Simulation summary

The reaction Al* + 3 F* + 3 H2(g) → Al vacancy + AlH3(g) + 3 HF(g) at a top Al atom (originally bonded to 5 F) on α-AlF3 (11-20) surface (1.39 nm² surface cell) was studied in HSE06-D3(BJ)//r²SCAN+rVV10 (remark: r2SCAN+rVV10 missed its lab check on which materials etch), where its overall reaction energy per atom removed equals 8.72 eV.
The reaction Al* + 3 F* + HNMe2(g) → Al vacancy + AlF2(NMe2)(g) + HF(g) at a top Al atom (originally bonded to 3 O and 3 F) on fluorinated α-Al2O3(0001), θ(F) = 15.3 nm⁻² (1.37 nm² surface cell) was studied in ωB97M-V//r²SCAN+rVV10 (remark: r2SCAN+rVV10 missed its lab check on which materials etch), where its overall reaction energy per atom removed equals 5.53 eV.